When wurtzite Al0.75Sc0.25N with 8.33% Zn on the cation sublattice and 8.33% O on the anion sublattice (cell and ions relaxed to zero stress, single Al32Sc12Zn4N44O4 SQS cell) is calculated with LDA, the static dielectric constant in the c-plane, strain-clamped is 9.57 and the static dielectric tensor component ε_33 at fixed strain is 13.24. We ran r²SCAN+rVV10 on wurtzite Al0.67Sc0.33N containing 16.7 at.% yttrium relative to total cations ((0001) film, -3% biaxial strain, one Al24Sc16Y8N48 SQS) (remark: not checked against measurements) and found that its static dielectric constant in the c-plane, strain-clamped is 10.50 and its static dielectric tensor component ε_33 at fixed strain is 13.38. When wurtzite ZnO containing 41.7 at.% beryllium relative to total cations (cell and ions relaxed to zero stress, single Zn28Be20O48 SQS cell) is calculated with r²SCAN (remark: not checked against measurements), the static dielectric constant in the c-plane, strain-clamped is 9.11 and the static dielectric tensor component ε_33 at fixed strain is 9.52. We ran r²SCAN+rVV10 on wurtzite GaN containing 33.3 at.% lanthanum relative to total cations ((0001) film, +2% biaxial strain, one Ga32La16N48 SQS) (remark: not checked against measurements) and found that its static dielectric constant in the c-plane, strain-clamped is 18.13 and its static dielectric tensor component ε_33 at fixed strain is 21.21. We ran GGA-PBEsol on (Zn, Zr)-codoped w-AlN with Zn on 16.7% and Zr on 16.7% of cation sites ((0001) film, +1% biaxial strain, one Al32Zn8Zr8N48 SQS) (remark: not checked against measurements) and found that its static dielectric constant in the c-plane, strain-clamped is 10.83 and its static dielectric tensor component ε_33 at fixed strain is 15.58. When (Ca, Ti)-codoped w-AlN with Ca on 8.33% and Ti on 8.33% of cation sites ((0001) film, +1% biaxial strain, one Al40Ca4Ti4N48 SQS) is calculated with r²SCAN+rVV10 (remark: not checked against measurements), the static dielectric constant in the c-plane, strain-clamped is 9.18 and the static dielectric tensor component ε_33 at fixed strain is 11.58. When (Zn, Nb)-codoped w-GaN with Zn on 8.33% and Nb on 4.17% of cation sites (cell and ions relaxed to zero stress, single Ga42Zn4Nb2N48 SQS cell) is calculated with r²SCAN (remark: not checked against measurements), the static dielectric constant in the c-plane, strain-clamped is 10.32 and the static dielectric tensor component ε_33 at fixed strain is 11.54. When wurtzite GaN with Sc on 50% of the cation sites, with the dopants filling adjacent basal planes in turn (stress-free, Ga24Sc24N48 cell) is calculated with HSE06 (remark: not checked against measurements), the static dielectric constant in the c-plane, strain-clamped is 10.98 and the static dielectric tensor component ε_33 at fixed strain is 12.01. We ran GGA-PBEsol on wurtzite AlN containing 16.7 at.% scandium relative to total cations ((0001) film, 0% biaxial strain, one Al40Sc8N48 SQS) (remark: not checked against measurements) and found that its static dielectric constant in the c-plane, strain-clamped is 9.14 and its static dielectric tensor component ε_33 at fixed strain is 11.66. We ran LDA on (Na, Y)-codoped w-ZnO with Na on 8.33% and Y on 8.33% of cation sites (cell and ions relaxed to zero stress, single Zn40Na4Y4O48 SQS cell) (remark: not checked against measurements) and found that its static dielectric constant in the c-plane, strain-clamped is 9.62 and its static dielectric tensor component ε_33 at fixed strain is 11.54. We ran r²SCAN+rVV10 on (Zn, Hf)-codoped w-AlN with Zn on 4.17% and Hf on 4.17% of cation sites (cell and ions relaxed to zero stress, single Al44Zn2Hf2N48 SQS cell) and found that its static dielectric constant in the c-plane, strain-clamped is 8.12 and its static dielectric tensor component ε_33 at fixed strain is 9.84. We ran GGA-PBEsol on wurtzite AlN with Zn on 16.7% of the cation sites and Ti on 16.7% of the cation sites ((0001) film at -2% biaxial strain, one quasi-random Al32Zn8Ti8N48 cell) (remark: not checked against measurements) and found that its static dielectric constant in the c-plane, strain-clamped is 10.33 and its static dielectric tensor component ε_33 at fixed strain is 12.33.